BLYP predicts that Zr₃N (R3̄c) (under biaxial strain of -2.25% in the (0001) plane) has a lowest ω_opt(Γ) (< 0 if imaginary) of 96.24 cm⁻¹. r2SCAN meta-GGA predicts that K2Li2GeSe4 (Fddd) has a lowest ω_opt(Γ) (< 0 if imaginary) of 11.66 cm⁻¹, an average high-frequency dielectric constant of 4.631 and a n∞ (orientational average) of 2.152. DFT (PBEsol) gives AlBN2 (P3m1) (-1.6% biaxial strain in the (0001) plane) a lowest ω_opt(Γ) (< 0 if imaginary) of 299.7 cm⁻¹ and an average high-frequency dielectric constant of 4.950. MEAM (force field) gives CrFe₂CoNi₈ (P4/mmm) a lowest ω_opt(Γ) (< 0 if imaginary) of 101.7 cm⁻¹.